Calculated properties

compound & system & functional & remark & result \\
\hline
nitrogen substituting for oxygen near the interface of amorphous Al2O3 on amorphous In3GaZn2O8 & layer: amorphous Al2O3, distance from interface 1: 0.2 Å, bonded atoms: 3 Al & TASK & one site in one model; the same calculation in HSE06 missed its lab check & transition level above valence band of amorphous In3GaZn2O8 (+1/-1) 0.53 eV \\
zinc substituting for hafnium near the interface of amorphous HfO2 on amorphous In3GaZn2O8 & layer: amorphous In3GaZn2O8, distance from interface 1: 0.1 Å, bonded atoms: 6 O & TASK & one site in one model; the glass itself may hold the carrier; involves a charge at which the stack's own anions bond to each other; the same calculation in HSE06 missed its lab check & transition level above valence band of amorphous In3GaZn2O8 (0/-2) 0.35 eV \\